Calculated properties

Within PBE+rVV10L, WSiC₂ (space group P3m1) is found to have a near-Fermi-level density of states (DOS, window half-width ≈ 0.4 eV) of 0.339 states/eV per atom.

Carbon replacing nitrogen (CN) in ordered Hf₀.₅Zr₀.₅N (space group P-6m2) (C doping level: 25%) was studied in WC, where its near-Fermi-level density of states (DOS, window half-width ≈ 0.4 eV) equals 0.262 states/eV per atom.

Hg substituting for Ag (9-fold site) in RbAg4In6 (space group P-6m2) (25% Hg) was studied in r2SCAN+D3(BJ), where its near-Fermi-level density of states (DOS, window half-width ≈ 0.4 eV) equals 0.331 states/eV per atom.

A neutral vacant carbon site (VC) (site 2 of 2) in Nb₄CP₃ (space group P3m1) (simulation box of 48 atoms) was studied in r²SCAN, where its near-Fermi-level density of states (DOS, window half-width ≈ 0.4 eV) equals 0.505 states/eV per atom.

Within BLYP, Al2CoCu (space group P4/mmm) is found to have a near-Fermi-level density of states (DOS, window half-width ≈ 0.4 eV) of 0.467 states/eV per atom.

A neutral vacant nitrogen site (VN) in osbornite (TiN) (simulation box of 32 atoms) was studied in GGA-PBE (remark: doubtful: the k-mesh, or the interpolation on it, may be too coarse), where its near-Fermi-level density of states (DOS, window half-width ≈ 0.4 eV) equals 0.410 states/eV per atom.

Within LDA, TiNiCuZn (space group P4mm) is found to have a near-Fermi-level density of states (DOS, window half-width ≈ 0.4 eV) of 0.753 states/eV per atom.

A neutral vacant calcium site (VCa) (next to 4 Ca and 12 Mg) in ordered Sr₀.₂₅Ca₀.₇₅Mg₂ (space group P3m1) (simulation box of 36 atoms) was studied in GGA-PBEsol, where its near-Fermi-level density of states (DOS, window half-width ≈ 0.4 eV) equals 0.698 states/eV per atom.

Within GGA-PBE, a neutral zirconium-on-nickel antisite defect (ZrNi) (16-fold site) in ZrNi₅ (space group F-43m) (simulation box of 24 atoms) is found to have a near-Fermi-level density of states (DOS, window half-width ≈ 0.4 eV) of 0.914 states/eV per atom.

Fe3PtPdNi (space group Pm) was studied in r²SCAN, where its near-Fermi-level density of states (DOS, window half-width ≈ 0.4 eV) equals 0.555 states/eV per atom, its spin polarization ratio near the Fermi energy equals -54.24 % and its highest spin magnetic moment among all atomic sites equals 3.140 μB.

Within LDA, a neutral tellurium-on-tungsten antisite defect (TeW) in TaWS₃Te (space group P3m1) (simulation box of 24 atoms) is found to have a near-Fermi-level density of states (DOS, window half-width ≈ 0.4 eV) of 0.488 states/eV per atom.

Within optB86b-vdW, Al substituting for Ge (site 5 of 5) in Sn3Ge5CSi3 (space group P3m1) (6.67% Al) is found to have a near-Fermi-level density of states (DOS, window half-width ≈ 0.4 eV) of 0.105 states/eV per atom.

A neutral vacant silicon site (VSi) (site 4 of 5) in Si₅C (space group P-6m2) (simulation box of 36 atoms) was studied in GFN1-xTB (tight binding), where its near-Fermi-level density of states (DOS, window half-width ≈ 0.4 eV) equals 0.173 states/eV per atom.

A neutral vacant lanthanum site (VLa) in LaPd₅ (space group P6/mmm) (simulation box of 36 atoms) was studied in rev-vdW-DF2, where its near-Fermi-level density of states (DOS, window half-width ≈ 0.4 eV) equals 0.805 states/eV per atom.

MoPt₃SSe₄Te₃ (space group Pm) was studied in rev-vdW-DF2, where its near-Fermi-level density of states (DOS, window half-width ≈ 0.4 eV) equals 0.615 states/eV per atom.

Within r2SCAN+rVV10, indium replacing germanium (InGe) (4-fold site) in BaZrAl₄Ge₄ (space group P2/m) (In doping level: 25%) is found to have a near-Fermi-level density of states (DOS, window half-width ≈ 0.4 eV) of 0.374 states/eV per atom.

Within GGA-PBE, LuScOs4 (space group P63mc) is found to have a near-Fermi-level density of states (DOS, window half-width ≈ 0.4 eV) of 0.922 states/eV per atom and a ΔE_mix vs. P63/mmc LuOs₂ and P63/mmc ScOs₂ of 1.348 meV/atom.

Within WC, TaNb₂Ge₆ (space group C222) is found to have a near-Fermi-level density of states (DOS, window half-width ≈ 0.4 eV) of 0.346 states/eV per atom.

ZrMoS4 (space group Pmmn) was studied in GGA-PBE, where its near-Fermi-level density of states (DOS, window half-width ≈ 0.4 eV) equals 0.566 states/eV per atom.

Within WC, NaHg2SI (space group P4/mmm) (remark: doubtful) is found to have a near-Fermi-level density of states (DOS, window half-width ≈ 0.4 eV) of 0.164 states/eV per atom.

Within GGA-PBE, hafnium replacing zirconium (HfZr) (next to 6 C) in Zr₄C₃N (space group R-3m) (Hf doping level: 25%) is found to have a near-Fermi-level density of states (DOS, window half-width ≈ 0.4 eV) of 0.172 states/eV per atom.

A neutral aluminum-on-nickel antisite defect (AlNi) in L21-TiNi₂Al (simulation box of 32 atoms) was studied in WC, where its near-Fermi-level density of states (DOS, window half-width ≈ 0.4 eV) equals 0.713 states/eV per atom.

Within GGA-PBEsol, hafnium replacing tungsten (HfW) in WMoGe₂Si₂ (space group Amm2) (Hf doping level: 25%) is found to have a near-Fermi-level density of states (DOS, window half-width ≈ 0.4 eV) of 0.245 states/eV per atom.

Within GGA-PBE, ordered Zr₀.₅Ti₀.₅N (space group R-3m) is found to have a near-Fermi-level density of states (DOS, window half-width ≈ 0.4 eV) of 0.379 states/eV per atom.

Within r²SCAN, Ti₃CrN₄ (space group Pm-3m) is found to have a near-Fermi-level density of states (DOS, window half-width ≈ 0.4 eV) of 0.387 states/eV per atom, a spin polarization ratio near the Fermi energy of -1.10 % and a highest spin magnetic moment among all atomic sites of 2.655 μB.

Within LDA, TiMoC (space group P3m1) is found to have a near-Fermi-level density of states (DOS, window half-width ≈ 0.4 eV) of 0.620 states/eV per atom.

BaAl₄ (space group I4/mmm) was studied in GGA-PBEsol, where its near-Fermi-level density of states (DOS, window half-width ≈ 0.4 eV) equals 0.288 states/eV per atom.

Within GGA-PBEsol, Ti₃PdSi₄ (space group Pm) is found to have a near-Fermi-level density of states (DOS, window half-width ≈ 0.4 eV) of 0.647 states/eV per atom, a polycrystalline shear modulus in the Voigt-Reuss-Hill approximation of 58.21 GPa, an E_VRH of 154.6 GPa and a Voigt-Reuss-Hill Poisson ratio ν_VRH of 0.328.

ZrTiSe3S (space group Amm2) was studied in GGA-PBEsol, where its near-Fermi-level density of states (DOS, window half-width ≈ 0.4 eV) equals 0.252 states/eV per atom.

Antimony replacing germanium (SbGe) (site 2 of 3) in ordered Ge₀.₈₇₅Si₀.₁₂₅ (space group R3) (Sb doping level: 14.3%) was studied in GGA-PBE, where its near-Fermi-level density of states (DOS, window half-width ≈ 0.4 eV) equals 0.310 states/eV per atom.

Within rev-vdW-DF2, copper replacing iron (CuFe) in CdI2-type FeI₂ (1/8 substitution) is found to have a near-Fermi-level density of states (DOS, window half-width ≈ 0.4 eV) of 1.037 states/eV per atom, a spin polarization ratio near the Fermi energy of -11.86 %, a net spin magnetic moment per cell of 3.308 μB and a highest spin magnetic moment among all atomic sites of 3.379 μB.

ZrAl3 (space group C2/m) was studied in GGA-PBEsol, where its near-Fermi-level density of states (DOS, window half-width ≈ 0.4 eV) equals 0.261 states/eV per atom.